Simulation summary

| Compound | Case | Method | Remark | Nuclear quadrupole coupling constant C_Q of ⁷¹Ga [MHz] |
|---|---|---|---|---|
| a-In–Ga–Zn–O with cation ratio In:Ga:Zn = 1:4:1 | Ga atom (bonded to 5 O; 3.96 Å from the defect) at an O vacancy holding one H (charge -1; as H on metal; the missing O was bonded to 1 In, 1 Ga and 2 Zn; nearest metals Zn at 1.9 Å, Zn at 2.0 Å, Ga at 2.2 Å, In at 2.2 Å and Ga at 3.4 Å) | HSE06 on r2SCAN geometries | such values missed their lab check; a learned potential made the glass; metals trap two of the electrons, and in HSE06 such forms are almost never as stable as charge +1; includes a lasting rearrangement of the glass; the sign means little, as η is near 1 | 7.9 |